{"formula": "cubic titanium trialuminide", "xc": "vdW-DF3-opt2", "V/N [Å3/atom]": 16}
{"formula": "tetragonal Y4Fe4B3C", "sg": "I4mm", "xc": "PET-OMat-S (machine-learned potential)", "remark": "doubtful: it relaxed to a cell whose proportions differ from the given one's by over 8%", "transverse elastic wave velocity in the polycrystal [km/s]": 3.009, "Debye temperature from elastic constants [K]": 393.0}